DFT-r2SCAN run on Ta₅Pd₂ intermetallic (I4/mmm) finished: Ta 5d orbital occupancy per atom = 4.0, band center ε_5d − E_F of occupied Ta states = -2.05 eV, Pd 4d orbital occupancy per atom = 9.2, band center ε_4d − E_F of occupied Pd states = -3.68 eV
r2SCAN+U run on NaFe(TeO₃)₂ (Pbca) finished: Fe 3d orbital occupancy per atom = 5.6, iron 3d band centre (filled states only, valence band top at zero) = -5.86 eV, Te 5s orbital occupancy per atom = 1.3, tellurium 5s band centre (filled states only, valence band top at zero) = -8.07 eV, Te 5p orbital occupancy per atom = 1.9, tellurium 5p band centre (filled states only, valence band top at zero) = -4.21 eV
DFT-r2SCAN run on lanthanum iron rhodium arsenide La₂FeRh₃As₄ (P4̄m2) finished: La 5d orbital occupancy per atom = 2.2, band center ε_5d − E_F of occupied La states = -2.82 eV, La 4f orbital occupancy per atom = 0.2, band center ε_4f − E_F of occupied La states = -1.88 eV, Fe 3d orbital occupancy per atom = 6.7, band center ε_3d − E_F of occupied Fe states = -2.87 eV
DFT-r2SCAN run on LaCo2Zn (R-3m) finished: La 5d orbital occupancy per atom = 2.4, band center ε_5d − E_F of occupied La states = -2.19 eV, La 4f orbital occupancy per atom = 0.2, band center ε_4f − E_F of occupied La states = -1.80 eV, Co 3d orbital occupancy per atom = 7.8, band center ε_3d − E_F of occupied Co states = -2.49 eV
DFT-r2SCAN run on rubidium strontium indium oxide RbSrInO₃ (Cmcm) finished: O 2p orbital occupancy per atom = 5.2, oxygen 2p band centre (filled states only, valence band top at zero) = -1.11 eV
DFT-r2SCAN run on LaRu2B2 (I4/mmm) finished: La 5d orbital occupancy per atom = 1.8, band center ε_5d − E_F of occupied La states = -2.76 eV, La 4f orbital occupancy per atom = 0.2, band center ε_4f − E_F of occupied La states = -2.06 eV, Ru 4d orbital occupancy per atom = 7.2, band center ε_4d − E_F of occupied Ru states = -2.86 eV
DFT-r2SCAN run on barium indium oxide Ba₁₁In₆O₃ (I4/mcm) finished: O 2p orbital occupancy per atom = 5.3, band center ε_2p − E_F of occupied O states = -3.54 eV
DFT-r2SCAN run on Ti3NbC2 (R-3m) finished: Ti 3d orbital occupancy per atom = 2.8, band center ε_3d − E_F of occupied Ti states = -2.16 eV, Nb 4d orbital occupancy per atom = 4.2, band center ε_4d − E_F of occupied Nb states = -2.76 eV, C 2p orbital occupancy per atom = 3.3, band center ε_2p − E_F of occupied C states = -3.92 eV
r2SCAN+U run on lanthanum neptunium oxide La₃NpO₇ (P1̄) finished: La 5d orbital occupancy per atom = 1.1, lanthanum 5d band centre (filled states only, valence band top at zero) = -3.09 eV, La 4f orbital occupancy per atom = 0.2, lanthanum 4f band centre (filled states only, valence band top at zero) = -2.14 eV, Np 6d orbital occupancy per atom = 1.5, neptunium 6d band centre (filled states only, valence band top at zero) = -3.98 eV
r2SCAN+rVV10 run on RbSrInCl6 (P-31c) finished: Rb 4p orbital occupancy per atom = 6.0, rubidium 4p band centre (filled states only, valence band top at zero) = -8.01 eV, In 5s orbital occupancy per atom = 0.8, indium 5s band centre (filled states only, valence band top at zero) = -5.52 eV, In 5p orbital occupancy per atom = 1.4, Cl 3p orbital occupancy per atom = 5.6
r2SCAN+U run on thallium nickel oxide Tl₂Ni₂O₅ (P4/mmm) finished: O 2p orbital occupancy per atom = 5.0, band center ε_2p − E_F of occupied O states = -3.02 eV
DFT-r2SCAN run on Hf₃Pt₁₂Ga intermetallic (P4/mmm) finished: Hf 5d orbital occupancy per atom = 2.9, band center ε_5d − E_F of occupied Hf states = -4.05 eV, Pt 5d orbital occupancy per atom = 9.0, band center ε_5d − E_F of occupied Pt states = -3.71 eV, Ga 4s orbital occupancy per atom = 1.3, band center ε_4s − E_F of occupied Ga states = -6.91 eV
DFT-r2SCAN run on Zr₁₂TaIn₃ intermetallic (P4/mmm) finished: Zr 4d orbital occupancy per atom = 3.1, band center ε_4d − E_F of occupied Zr states = -1.48 eV, Ta 5d orbital occupancy per atom = 3.9, band center ε_5d − E_F of occupied Ta states = -1.63 eV, In 5s orbital occupancy per atom = 1.1, band center ε_5s − E_F of occupied In states = -6.28 eV
r2SCAN+U+rVV10 run on thallium titanium chloride Tl₃TiCl₆ (P2₁/c) finished: Tl 6s orbital occupancy per atom = 1.9, thallium 6s band centre (filled states only, valence band top at zero) = -4.02 eV, Tl 6p orbital occupancy per atom = 0.8, Ti 3d orbital occupancy per atom = 2.4, titanium 3d band centre (filled states only, valence band top at zero) = -2.53 eV, Cl 3p orbital occupancy per atom = 5.4
DFT-r2SCAN run on Tb2MgPd2 (P4/mbm) finished: Tb 5d orbital occupancy per atom = 2.2, band center ε_5d − E_F of occupied Tb states = -2.29 eV, Pd 4d orbital occupancy per atom = 9.3, band center ε_4d − E_F of occupied Pd states = -3.52 eV
DFT-r2SCAN run on rubidium palladium chromium oxide RbPdCr₂O₈ (P3̄) finished: Rb 4p orbital occupancy per atom = 6.0, rubidium 4p band centre (filled states only, valence band top at zero) = -9.16 eV, Pd 4d orbital occupancy per atom = 8.0, palladium 4d band centre (filled states only, valence band top at zero) = -3.65 eV, Cr 3d orbital occupancy per atom = 3.9, chromium 3d band centre (filled states only, valence band top at zero) = -4.69 eV
r2SCAN+rVV10 run on C₇H₇N₃O₃ (Pmn2₁) finished: C 2p orbital occupancy per atom = 2.6, carbon 2p band centre (filled states only, valence band top at zero) = -5.36 eV, H 1s orbital occupancy per atom = 0.6, hydrogen 1s band centre (filled states only, valence band top at zero) = -5.99 eV, O 2p orbital occupancy per atom = 4.5, oxygen 2p band centre (filled states only, valence band top at zero) = -2.86 eV
DFT-r2SCAN run on BaYPd2P2 (P-3m1) finished: Ba 5p orbital occupancy per atom = 6.0, band center ε_5p − E_F of occupied Ba states = -13.46 eV, Y 4d orbital occupancy per atom = 1.9, Pd 4d orbital occupancy per atom = 9.3, band center ε_4d − E_F of occupied Pd states = -3.26 eV, P 3p orbital occupancy per atom = 4.1
DFT-r2SCAN run on calcium gallium silicide Ca₃Ga₂Si (Pnma) finished: Ga 4s orbital occupancy per atom = 1.5, band center ε_4s − E_F of occupied Ga states = -5.89 eV, Ga 4p orbital occupancy per atom = 3.0, band center ε_4p − E_F of occupied Ga states = -1.70 eV, Si 3p orbital occupancy per atom = 3.4, band center ε_3p − E_F of occupied Si states = -2.92 eV
DFT-r2SCAN run on HfNb4In (Cmmm) finished: In 5p orbital occupancy per atom = 2.3, band center ε_5p − E_F of occupied In states = -2.59 eV
r2SCAN+rVV10 run on CsKTl2Br4 (P2/m) finished: Tl 6p orbital occupancy per atom = 0.8, Br 4p orbital occupancy per atom = 5.6, bromine 4p band centre (filled states only, valence band top at zero) = -1.49 eV
r2SCAN+U run on Zn₄Ni₅Te₃O₁₈ (C2/c) finished: Te 5p orbital occupancy per atom = 1.2, tellurium 5p band centre (filled states only, valence band top at zero) = -6.03 eV, O 2p orbital occupancy per atom = 5.2, oxygen 2p band centre (filled states only, valence band top at zero) = -3.27 eV
DFT-r2SCAN run on Sn₃O₄ (tritin tetroxide) (Pbam) finished: Sn 5s orbital occupancy per atom = 1.3, tin 5s band centre (filled states only, valence band top at zero) = -5.60 eV, Sn 5p orbital occupancy per atom = 1.1, tin 5p band centre (filled states only, valence band top at zero) = -4.42 eV, O 2p orbital occupancy per atom = 5.0, oxygen 2p band centre (filled states only, valence band top at zero) = -4.48 eV
r2SCAN+rVV10 run on SbH₃SO₄F₆ (P1̄) finished: Sb 5s orbital occupancy per atom = 0.6, antimony 5s band centre (filled states only, valence band top at zero) = -7.37 eV, Sb 5p orbital occupancy per atom = 0.8, antimony 5p band centre (filled states only, valence band top at zero) = -4.17 eV, H 1s orbital occupancy per atom = 0.4, hydrogen 1s band centre (filled states only, valence band top at zero) = -7.96 eV
DFT-r2SCAN run on La5Ir3Al2 (I213) finished: La 5d orbital occupancy per atom = 2.2, band center ε_5d − E_F of occupied La states = -2.32 eV, La 4f orbital occupancy per atom = 0.2, band center ε_4f − E_F of occupied La states = -1.97 eV, Ir 5d orbital occupancy per atom = 8.0, band center ε_5d − E_F of occupied Ir states = -2.87 eV
DFT-r2SCAN run on Sr₂CdZn₄Sn₃ intermetallic (P4̄m2) finished: Cd 4d orbital occupancy per atom = 10, band center ε_4d − E_F of occupied Cd states = -9.30 eV, Zn 3d orbital occupancy per atom = 10, band center ε_3d − E_F of occupied Zn states = -7.67 eV, Sn 5s orbital occupancy per atom = 1.7, band center ε_5s − E_F of occupied Sn states = -7.69 eV
DFT-r2SCAN run on BaSrYNbO6 (F-43m) finished: O 2p orbital occupancy per atom = 5.1, oxygen 2p band centre (filled states only, valence band top at zero) = -1.74 eV
DFT-r2SCAN run on Mg2Pd2In (P4/mbm) finished: Pd 4d orbital occupancy per atom = 9.6, band center ε_4d − E_F of occupied Pd states = -3.17 eV, In 5s orbital occupancy per atom = 1.4, band center ε_5s − E_F of occupied In states = -5.64 eV, In 5p orbital occupancy per atom = 2.5, band center ε_5p − E_F of occupied In states = -3.01 eV
r2SCAN+rVV10 run on AuGeTe (Pmn2₁) finished: Te 5s orbital occupancy per atom = 1.9, band center ε_5s − E_F of occupied Te states = -11.44 eV, Te 5p orbital occupancy per atom = 4.2, band center ε_5p − E_F of occupied Te states = -3.02 eV
DFT-r2SCAN run on erbium molybdenum silicide Er₂Mo₃Si₄ (P2₁/c) finished: Er 5d orbital occupancy per atom = 2.4, band center ε_5d − E_F of occupied Er states = -3.08 eV, Mo 4d orbital occupancy per atom = 5.4, band center ε_4d − E_F of occupied Mo states = -2.65 eV, Si 3p orbital occupancy per atom = 2.8, band center ε_3p − E_F of occupied Si states = -3.65 eV
DFT-r2SCAN run on Li2CaUSe4 (P2/m) finished: U 6d orbital occupancy per atom = 2.4, U 5f orbital occupancy per atom = 2.9, uranium 5f band centre (filled states only, valence band top at zero) = -0.91 eV, Se 4p orbital occupancy per atom = 4.9, selenium 4p band centre (filled states only, valence band top at zero) = -2.56 eV
r2SCAN+U run on potassium copper cobalt chloride K₂CuCoCl₆ (P1̄) finished: Cl 3p orbital occupancy per atom = 5.6, chlorine 3p band centre (filled states only, valence band top at zero) = -1.82 eV